Computed values

- P-decorated Σ11 (113)[1-10] STGB of FCC Cu, 1.18 solute atoms per nm²: PBEsol (remark: the same calculation in r2SCAN missed its lab check) segregation energy at the most stable site, relative to the most stable site in bulk Cu (negative = bound) -0.23 eV